At the PET-OMAD-S (machine-learned potential) level, AuSiAs (R3m, No. 160) (-1.5% uniaxial deformation along [11-20]) shows an atomic volume of 21.9 Å3/atom.
According to PET-OMat-S (machine-learned potential), LiScC (F-43m, No. 216) (-1% uniaxial deformation along [111]) has an atomic volume of 12.5 Å3/atom.